Computed values

| compound | symmetry | theory | remark | energy of mixing from Al4PAsBiSb and Al4NAsBiSb in the Pm structure [meV/atom] |
|---|---|---|---|---|
| Al8PNAs2Bi2Sb2 | Pm | hybrid DFT (HSE06) | doubtful: it includes the strain energy of another functional's geometry | 62.22 |